Calculated properties

r²SCAN run on Cu5Si (P-62m) finished: mass density = 8.34 g cm⁻³, energy relative to the most stable decomposition products = 14 meV/atom, cohesive energy per atom = 4.07 eV/atom, DOS(E_F) = 0.31 per eV per atom; vs expt.: Cu5Si (cubic, P4332): density = 7.9 g/cm³